{"formula": "CuGa₅Te₈", "sg": "C2", "case": "neutral Ga monovacancy (site 3 of 4), relative to the pure elements, supercell of 42 atoms", "xc": "r2SCAN", "remark": "doubtful", "E_f [eV]": 2.06}
{"formula": "AgMg₂Y", "sg": "Imm2", "xc": "SevenNet-0 (machine-learned potential)", "average volume per atom [Å^3/atom]": 22.8}